We ran DFT (PBEsol) on PbSi7C2Ge6 (Imm2) (+0.8% uniaxial strain along [001]) and found that its lowest zone-centre optic mode frequency (negative when imaginary) is 18.76 1/cm.
When SrLuAgSe$_3$ (Cmcm) is calculated with DFT (PBEsol), the mean atomic volume is 24.1 Å³ per atom.
We ran rVV10 on ZrHf$_2$S$_3$Se$_3$ (P3m1) and found that its m$_e$* is 0.60 m_0.
We ran DFT-LDA on Br$_2$ICl (C2/m) and found that its formation energy is -0.47 eV per atom.
We ran DFT (PBEsol) on NaLaHf$_2$O$_6$ (R3) (remark: doubtful) and found that its unit-cell edge length c is 14.07 Å.
When WVC2 (P-6) is calculated with r2SCAN+SOC, the calculated energy gap is 0.00 eV.
We ran OFR2 on YCuNiGe2 (I-4m2) and found that its D(E) averaged from about 0.2 eV below to about 0.2 eV above E$_F$ is 0.396 states/eV per atom.
We ran rVV10 on Ruddlesden-Popper K$_3$Zn$_2$F$_7$ and found that its calculated energy gap is 3.87 eV.
When Cd$_2$HgZnS$_4$ (Cm) is calculated with r2SCAN meta-GGA, the directionally averaged hole effective mass (harmonic mean) is 0.326 m_0.
We ran DSH on Cs$_2$SeCl$_4$Br$_2$ (I4/mmm) (ε$_{biax}$ = -3% in the (001) plane) and found that its calculated direct band gap is 4.233 eV.
When molybdenum(VI) sulfide (MoS$_3$) (Pbcn) is calculated with HISS (remark: doubtful: it relaxed to a cell whose proportions differ from the given one's by over 8%), the mean atomic volume is 25.4 Å³ per atom.
We ran r2SCAN meta-GGA on Mg3Sc4Rh (P4/mmm) and found that its mean atomic volume is 21.7 Å³ per atom.
When Mn2W (C2/m) is calculated with DFT-LDA, the net magnetic moment μ is 0.70 μ_B/atom.
When barium orthothiosilicate (Ba$_2$SiS$_4$) (P2$_1$/m) is calculated with r2SCAN+SOC, the formation energy is -1.92 eV per atom.
When barium fluorotitanate (BaTiF$_6$) (R$\bar{3}$m) (+2.4% [11$\bar{2}$0] uniaxial strain) is calculated with r2SCAN meta-GGA, the mean lateral strain ε$_{lat}$ is -0.558 %.
We ran r2SCAN+rVV10 on MgCd$_5$S$_6$ (Cm) (ε$_{biax}$ = -3.6% in the (010) plane) and found that its calculated energy gap is 1.77 eV.